SevenNet-0+D3(BJ) (machine-learned potential) run on CsInRuH6 (space group P312) finished: formation energy per atom = -0.25 eV per atom